[DFT-r2SCAN] Sr3Ni4Cu4 [#121], Y atom occupying a Sr lattice site, 1 in every 9 substituted (remark: doubtful: the average over energy may be far from the value at the Fermi level itself, and can even change the other way): density of states within about 0.4 eV of the Fermi energy = 0.429 states/eV per atom
[HSEsol] CoPt2Ni [Pmm2], (110) surface, 4.3 Å film: workfunction = 5.19 eV
[vdW-DF3-opt2] Ir2ZnGa [#123], neutral Zn antisite on the Ga site, 32-atom supercell: density of states within about 0.4 eV of the Fermi energy = 0.335 states/eV per atom
[HSEsol] SrCa2YSe4 [#10], neutral Ca-site vacancy (site 2 of 2), 32-atom supercell: density of states within about 0.4 eV of the Fermi energy = 0.185 states/eV per atom
[DFT-PBEsol] (11-20) dicobalt nitride surface [#162], 4.6 Å slab: total magnetic moment per atom = 0.39 μ_B/atom
[DFT-r2SCAN] americium oxychloride [#129]: E_form = -2.97 eV/atom [lab value: formation enthalpy -227.6 kcal/mol (298 K)]
[DFT-r2SCAN] Ti3Mo2Ni [#123]: density of states within about 0.4 eV of the Fermi energy = 1.053 states/eV per atom
[DFT-HSE06] (1 1 0) MnFe2CoNi2 surface [#99], 6.9 Å slab: spin polarisation in the vicinity of the Fermi level = -27.79 %, largest single-site spin moment (m_max) = 4.204 μ_B
[DFT-HSE06] Zr2MnRh, (110)-oriented film, roughly 11 Å in thickness, outermost Mn sites occupied by Ti: total magnetic moment per atom = 0.22 μ_B/atom
[DFT-r2SCAN] MgMnPd14 [#123]: length of lattice vector a = 5.518 Å, lattice parameter c = 7.856 Å
[DFT-PBEsol] tetragonal Na3SbS4 [P-421c], (001) surface, 10.8 Å film: E_vac − E_CBM = 4.14 eV
[MVS] (0 0 1) Pb7Se6Te surface [#12], 9.6 Å slab: E_vac − E_CBM = 3.22 eV
[MACE-MPA-0 (machine-learned potential)] Mg3Zn3S4Se2 [#8]: E_form = -1.06 eV/atom
[optB88-vdW] Ir2NiGe4, (001)-oriented film, thickness ≈ 11 Å, indices referred to the ordered cell: workfunction = 4.88 eV
[MACE-MPA-0+D3(BJ) (machine-learned potential)] MgVI4 [#166], Sr atom occupying a Mg lattice site, 1 in every 4 substituted: ΔE_sub = -1.37 eV
[DFT (LDA)] VCuAl [#107]: density of states within about 0.4 eV of the Fermi energy = 0.564 states/eV per atom
[DFT (LDA)] TlHgAsS3 [#64], Cd atom occupying a Tl lattice site, 25% Cd-doped (remark: doubtful): net μ_spin per cell = 0.058 μ_B, largest single-site spin moment (m_max) = 0.011 μ_B
[r2SCAN+SOC] Na3Pt10Si5 [#155], Ag atom occupying a Pt lattice site (site 1 of 3), 1 in every 20 substituted: density of states within about 0.4 eV of the Fermi energy = 0.287 states/eV per atom
[DFT (LDA)] (0 1 0) Sc5AsSe5 surface [#12], 8.1 Å slab (remark: doubtful: it includes the strain energy of another functional's geometry): surface energy per unit area = 0.71 J/m2
[PET-OMat-S (machine-learned potential)] ZrNb2CrC4 [#160]: B0 = 248 GPa
[DFT-r2SCAN] NiGaAlO4 [#74] (remark: not the ground state): largest single-site spin moment (m_max) = 1.659 μ_B
[DFT-HSE06] (11-20) SrHSBr surface [#186], 7.0 Å slab (remark: doubtful: it includes the strain energy of another functional's geometry): surface energy per unit area = 0.34 J/m2
[PET-MAD-S 1.6 (machine-learned potential)] RhZn8 [#139] (remark: doubtful: it relaxed to a cell whose proportions differ from the given one's by over 8%): average volume per atom = 13.9 Å3/atom
[DFT-HSE06] La5Sn3I [#193], Te atom occupying an I lattice site, 1 in every 4 substituted: density of states within about 0.4 eV of the Fermi energy = 0.668 states/eV per atom
[BLYP] A-type lanthana, Ge atom occupying an O lattice site (6-fold site), 1 in every 18 substituted (remark: doubtful: it includes the strain energy of another functional's geometry): ΔE_sub = 7.96 eV
[DFT (LDA)] LaGa3 [P63/mmc]: density of states within about 0.4 eV of the Fermi energy = 0.331 states/eV per atom
[r2SCAN+SOC] Zr5InPb3 [#193]: density of states within about 0.4 eV of the Fermi energy = 0.648 states/eV per atom
[PBEsol+D3(BJ)] SrCaAuAg, (110)-oriented film, around 8 Å in thickness: workfunction = 2.76 eV
[PBEsol+DMFT] NiRh3Ag2Cu6 [I4mm]: largest screened d-shell local moment in the paramagnetic phase = 0.452 μ_B, instantaneous d-shell moment (maximum over sites) = 1.216 μ_B, QP mass enhancement = 1.397
[OFR2] Y2Rh2Zn [Immm], (010) surface, 11.6 Å film: workfunction = 3.45 eV
[r2SCAN+rVV10] Ti8Al3 [#12], neutral Ti-site vacancy (site 1 of 4), Al-rich environment, 33 atoms per supercell: E_form = 1.97 eV
[DFT-HSE06] (1 0 0) K2Sn3Te5 surface [#12], 20.4 Å slab: ionization potential = 4.15 eV